DFT results

compound, system, method, remark, result
a shorted capacitor of wurtzite Zn0.67Mg0.33O (0001) between Pt(111) electrodes, "8 cation planes thick, ordered alloy with zigzag chains of the rarer cation, fcc Pt strained to fit the film, abrupt single-domain model, at the interface that the polarization points away from", r²SCAN+rVV10, not checked against measurements, N_contacts/A for O(film)–Pt(electrode) 11.0 per nm²; shortest O(film)–Pt(electrode) distance 2.16 Å; average O(film)–Pt(electrode) bond length 2.17 Å; N_contacts/A for Zn(film)–Pt(electrode) 3.7 per nm²; shortest Zn(film)–Pt(electrode) distance 2.65 Å; average Zn(film)–Pt(electrode) bond length 2.65 Å
(001)-oriented polar orthorhombic HfO₂ (space group Pca2_1) between short-circuited (111)-oriented platinum electrodes, "8 cation planes thick, fcc Pt strained to fit the film, abrupt single-domain model, polarization counted from cubic fluorite, at the interface that the polarization points toward", r²SCAN+rVV10, not checked against measurements; the electrode is strained by up to 6.2%; an electrode reconstructed, N_contacts/A for O(film)–Pt(electrode) 7.6 per nm²; shortest O(film)–Pt(electrode) distance 2.19 Å; average O(film)–Pt(electrode) bond length 2.19 Å; N_contacts/A for Hf(film)–Pt(electrode) 30.6 per nm²; shortest Hf(film)–Pt(electrode) distance 2.93 Å; average Hf(film)–Pt(electrode) bond length 3.01 Å